Formula	Symmetry	Functional	Remark	Highest zone-center phonon [cm⁻¹]
Nb2RhCo	P4/mmm	PBEsol	without LO-TO splitting	231